r2SCAN on HSE06 geometries gives a scandium-for-aluminum substitution paired with a beryllium-for-aluminum substitution in wurtzite AlN (charge 0, spin 1/2, about C1 symmetry, nucleus: Al with 4 N at 1.87 to 1.90 Å, 1.88 Å from the atom with the most spin, the lower in isotropic coupling's size of 2 such) (remark: the isotropic part lacks core polarization) a ²⁷Al isotropic hyperfine coupling constant of -27.5 MHz and a b(²⁷Al) = (A_∥ − A_iso)/2 of 0.80 MHz.

PBEsol on HSE06 geometries gives an aluminum vacancy paired with a nitrogen-for-oxygen substitution in theta-Al2O3 (charge -3, spin 1/2, on the Al site with 4 O at a mean 1.77 Å and the O site with 3 Al at a mean 1.83 Å, about Cs symmetry, nucleus: Al with 6 O at 1.84 to 1.97 Å, part of the defect, 3.87 Å from the atom with the most spin) (remark: the isotropic part lacks core polarization) a ²⁷Al isotropic hyperfine coupling constant of -0.06 MHz and a b(²⁷Al) = (A_∥ − A_iso)/2 of 0.38 MHz.